Simulation summary

crystal, space group, case, method, remark, specific surface energy [J/m²]
orthorhombic Hf₂NbAl, Cmcm, "(010) surface, thickness t = 4.9 Å", hybrid DFT (HSE06), doubtful: it includes the strain energy of another functional's geometry, 2.12
monoclinic SrLaCuSe₃, P2₁/m, "(010) surface, thickness t = 10.3 Å", DFT (r2SCAN), -, 0.73
rhombohedral Ga₂Al₂N₃P, R3m, "(112̄0) surface, thickness t = 8.2 Å", r²SCAN+SOC, doubtful: it includes the strain energy of another functional's geometry, 0.98
orthorhombic ordered Cd₀.₂Hg₀.₄Zn₀.₄Se, Imm2, "(010) surface, thickness t = 6.3 Å", DFT (r2SCAN), -, 0.33
tetragonal Ni₆GeTe₂, I4mm, "(100) surface, thickness t = 3.7 Å", DFT (r2SCAN), -, 1.22
TiRhPtAu, I-4m2, "(100) surface, 11.9 Å film", DFT (PBEsol), -, 2.31
monoclinic Pd₄AuSn, C2/m, "(110) surface, thickness t = 3.6 Å", r²SCAN+D3(BJ)+SOC, -, 1.89
hexagonal IrB₃, P6₃/mmc, "(112̄0) surface, thickness t = 7.3 Å", DFT (PBEsol), -, 2.25